First-principles data

crystal	space group	theory	net magnetic moment μ [μ_B/atom]
AgNiAsO4	R-3	r2SCAN	0.00